First-principles data

[DFT-PBEsol] AlInCu2O4 in #164, (10-10) biaxial strain, ε = +3%: unit-cell edge length c = 11.87 Å, density ρ = 5.724 g/cm^3, mean NN distance = 1.922 Å, shortest bond length from Cu to its first coordination sphere = 1.879 Å, longest Cu bond length in the first coordination shell = 1.890 Å
[DFT-PBE] CuInO in #67 (remark: doubtful): unit-cell edge length c = 4.431 Å
[DFT-r2SCAN] Ge13Si in #160, (10-10) biaxial strain, ε = -3%: unit-cell edge length c = 66.47 Å, density ρ = 5.346 g/cm^3, mean NN distance = 2.394 Å, shortest bond length from Si to its first coordination sphere = 2.352 Å, longest Si bond length in the first coordination shell = 2.425 Å, strain perpendicular to the (10-10) plane = 1.455 %
[DFT-r2SCAN] Hf2Rh in I4/mcm, +1% biaxial strain in the (100) plane: unit-cell edge length c = 5.720 Å, density ρ = 13.09 g/cm^3, mean NN distance = 2.753 Å, shortest bond length from Rh to its first coordination sphere = 2.753 Å, longest Rh bond length in the first coordination shell = 2.860 Å, strain perpendicular to the (100) plane = -1.419 %
[DFT-PBE] TlW3O9 in #183, (10-10) biaxial strain, ε = -2.4%: unit-cell edge length c = 3.754 Å, density ρ = 8.341 g/cm^3, mean NN distance = 1.992 Å, shortest bond length from Tl to its first coordination sphere = 3.104 Å, longest Tl bond length in the first coordination shell = 3.142 Å, strain perpendicular to the (10-10) plane = 0.895 %
[DFT-PBEsol] HfTi2NbN4 in P4mm, +0.75% biaxial strain in the (100) plane: unit-cell edge length c = 8.732 Å, density ρ = 8.528 g/cm^3, mean NN distance = 2.115 Å, shortest bond length from Ti to its first coordination sphere = 2.036 Å, longest Ti bond length in the first coordination shell = 2.233 Å, strain perpendicular to the (100) plane = -0.493 %
[PBE+D3(BJ)] Hf2S3Te in P3m1 (remark: doubtful): unit-cell edge length c = 12.15 Å
[DFT-PBEsol] wurtzite gallium(III) antimonide, (10-10) biaxial strain, ε = -2%: unit-cell edge length c = 6.957 Å, density ρ = 5.732 g/cm^3, mean NN distance = 2.617 Å, shortest bond length from Sb to its first coordination sphere = 2.617 Å, longest Sb bond length in the first coordination shell = 2.634 Å, strain perpendicular to the (10-10) plane = 1.288 % [experimental value: unstrained GaSb (sphalerite, F-43m): density = 5.619 g/cm³]